r2SCAN run on Ag1 Cl6 Cu1 Tl2 in I4/mmm finished: a-axis length = 6.933 angstrom, cell parameter along the c axis = 10.26 angstrom